Calculated properties

PET-MAD-S 1.6 (machine-learned potential) run on Cu2Zr2GeSiAs2 (space group P-4m2, No. 115) finished: formation energy = -0.67 eV per atom
r2SCAN+D4 run on KO2Cl (space group Cmcm, No. 63) finished: static dielectric constant = 6.6
r2SCAN+SOC run on Pd3FeZn2 (space group P4/mmm) finished: net magnetic moment = 0.60 μB per atom
LDA run on Zn2SeTe (space group Pmmn, No. 59) finished: formation energy = -0.21 eV per atom
r²SCAN run on ZnK3F6 (space group P-1, No. 2) finished: lattice constant a = 5.982 Å, lattice constant b = 6.000 Å, lattice constant c = 6.248 Å, density = 3.024 g/cm³, mean distance to the nearest neighbour = 2.142 Å, shortest distance from F to its first shell of neighbours = 1.931 Å
HSE run on Ag3TiS4 (space group P-43m, No. 215), using the TiAg3Se4 cell parameters finished: density of states within about 0.2 eV of the Fermi level = 0.474 states/eV per atom
r²SCAN run on AlGa4P3As2 (space group R3m, No. 160) finished: formation energy = -0.53 eV per atom
HSE run on Rb2Mg2SbBi (space group P4mm, No. 99) finished: mean electron effective mass = 0.12 electron masses
r2SCAN+D3(BJ)-ATM run on GaInAs2O8 (space group C2, No. 5) (remark: doubtful) finished: hole mass (harmonic mean over directions) = 4.582 m_e
GGA-PBEsol run on LaGe5 (space group Immm, No. 71), (100) plane strained biaxially by +1.5% finished: density of states within about 0.2 eV of the Fermi level = 0.435 states/eV per atom, energy relative to the unstrained cell = 3.849 meV/atom, mean in-plane stress, positive in tension = 1.984 GPa
HSE run on Al4Ru5Ta (space group P4/mmm, No. 123) finished: density of states within about 0.2 eV of the Fermi level = 0.416 states/eV per atom
LDA run on Sn3Pb3Si4Ge2 (space group Cm) finished: bulk modulus = 57 GPa